Crystal, System, Method, Remark, Excess specific resistance relative to the clean boundary [fΩ m²], ASR (area-specific resistance) [fΩ m²], Mean electron reflection probability [%], Areal Landauer conductance [×10¹⁵ S/m²]
S impurity at the bcc Mo Σ5 (210)[001] symmetric tilt GB, "on Mo sites, solute coverage 1.13 atoms/nm²", r²SCAN + Landauer transport, this method missed its lab check on pure metals' clean boundaries; may not be converged, 0.019, 0.964, 53.9, 0.5588